La16Ni8O33 [No. 81]
functional: r²SCAN+U
shear modulus: 68 GPa
E: 174 GPa

Na4BaTi2Si10B2O30 [No. 2]
functional: r²SCAN+rVV10
theoretical band gap Eg: 4.07 eV

LaIr2Ga2 [P4/nmm]
functional: r²SCAN
volume per atom: 18.9 Å³/atom

CsIrTe2 [No. 166]
functional: r²SCAN+rVV10
compression modulus: 53 GPa

MnTh2N3 [No. 71]
functional: r²SCAN
maximum magnetic moment on an individual atom: 2.39 μ_B
μ0M: 0.00 T
magnitude of the spin polarisation P at the Fermi energy: 0.00 %
E(lowest non-FM order) − E(FM): -75 meV per magnetic atom

Ca2YAgAsBr5 [No. 156]
functional: HSE
theoretical smallest valence-to-conduction band separation at the same k-point: 1.61 eV
theoretical energy gap including spin-orbit interaction: 1.11 eV

SbO2F [No. 15]
functional: HSE
volume per atom: 12.8 Å³/atom

La6Rh5 [No. 162], (0001) facet
functional: DFT-LDA
vacuum work function: 3.31 eV